Simulation summary

Within r2SCAN, LaBi<sub>7</sub>Sc<sub>8</sub>O<sub>24</sub> [R3] is found to have a magnetization M of 0.00 μB/atom.
Nd<sub>7</sub>CO<sub>10</sub> [P-1] was studied in r2SCAN (remark: 4f moments left out), where its magnetization M equals 0.00 μB/atom.
ThI2Br2 [C2/m] was studied in r²SCAN+D4, where its magnetization M equals 0.00 μB/atom.
Na<sub>2</sub>GeSiS<sub>4</sub> [Pmn2<sub>1</sub>] was studied in HSE06, where its magnetization M equals 0.00 μB/atom.
Within r2SCAN, Na<sub>3</sub>LiF<sub>4</sub> [Pm-3m] is found to have a magnetization M of 0.00 μB/atom.
magnesium silicon diphosphide [Pna2<sub>1</sub>] was studied in r²SCAN+rVV10, where its magnetization M equals 0.00 μB/atom.
CuNbO<sub>3</sub> [C2/m] was studied in r2SCAN, where its magnetization M equals 0.00 μB/atom.
Sr<sub>5</sub>BiCuTi<sub>5</sub>O<sub>18</sub> [P3] was studied in r2SCAN (remark: the magnetic order is undecided), where its magnetization M equals 0.07 μB/atom.
Within r2SCAN, WMn4Ni8Hg8 [P4/m] (remark: the magnetic order is undecided) is found to have a magnetization M of 0.78 μB/atom.
HoZnPO [R-3m] was studied in r2SCAN (remark: 4f moments left out), where its magnetization M equals 0.00 μB/atom.
Within r²SCAN+rVV10, AlZr<sub>3</sub>Ge<sub>2</sub>Te<sub>3</sub> [Pmm2] is found to have a magnetization M of 0.00 μB/atom.
Within r²SCAN+rVV10, RbIn<sub>2</sub>Te<sub>4</sub> [Cmce] is found to have a magnetization M of 0.00 μB/atom.
NbCoAl [Pnma] was studied in r2SCAN, where its magnetization M equals 0.66 μB/atom.
Within HSE06, Ca<sub>3</sub>Cu<sub>12</sub>NiO<sub>16</sub> [Fmm2] is found to have a magnetization M of 0.00 μB/atom.
Ni3Ir4Zn [P-6m2] was studied in r2SCAN, where its magnetization M equals 0.57 μB/atom.
Cu<sub>2</sub>ZnSiTe<sub>2</sub>Se<sub>2</sub> [C2] was studied in r2SCAN, where its magnetization M equals 0.00 μB/atom.
Within r2SCAN, Sc<sub>2</sub>ReSi<sub>2</sub> [P4/mbm] is found to have a magnetization M of 0.00 μB/atom.
Ag<sub>2</sub>MgHfO<sub>4</sub> [C2/c] was studied in r2SCAN, where its magnetization M equals 0.00 μB/atom.
Within r2SCAN, In2SiO5 [C2/c] is found to have a magnetization M of 0.00 μB/atom.
Within r2SCAN, Lu2HfO4Se [R-3m] is found to have a magnetization M of 0.00 μB/atom.
NiCuH [P4/nmm] was studied in r2SCAN, where its magnetization M equals 0.00 μB/atom.
Within r2SCAN, Zr<sub>7</sub>WB<sub>16</sub> [P6/mmm] is found to have a magnetization M of 0.00 μB/atom.
Within r2SCAN, RhCu<sub>9</sub>Al<sub>8</sub> [P-3m1] is found to have a magnetization M of 0.00 μB/atom.
ZnGaIO<sub>6</sub> [P312] was studied in r²SCAN+rVV10, where its magnetization M equals 0.00 μB/atom.
CuGeB6 [Cmce] was studied in r2SCAN, where its magnetization M equals 0.00 μB/atom.
Within r²SCAN+rVV10, TlAg<sub>2</sub>AlS<sub>4</sub> [I-4] is found to have a magnetization M of 0.00 μB/atom.
Within r²SCAN+rVV10, Na2InGaGe4N8 [Pc] is found to have a magnetization M of 0.00 μB/atom.
La<sub>2</sub>OTe<sub>2</sub> [Pmmn] was studied in r2SCAN, where its magnetization M equals 0.00 μB/atom.
Sr<sub>2</sub>La<sub>6</sub>Mg<sub>4</sub>Ge<sub>4</sub>O<sub>23</sub> [P1] was studied in r²SCAN+U, where its magnetization M equals 0.00 μB/atom.
Within r2SCAN, Hf<sub>2</sub>Zr<sub>5</sub>B<sub>4</sub>N<sub>4</sub> [P6<sub>3</sub>/mmc] is found to have a magnetization M of 0.00 μB/atom.
Within r2SCAN, SnGe2Si7 [I-4m2] is found to have a magnetization M of 0.00 μB/atom.
Cr3GeC6Te2 [P-6m2] was studied in r2SCAN (remark: the magnetic order is undecided), where its magnetization M equals 0.36 μB/atom.